Calculated properties

compound & symmetry & functional & calculated electronic band gap [eV] \\
\hline
AgMg$_{2}$AlTe$_{4}$ & No. 121 & evGW0 & 3.32 \\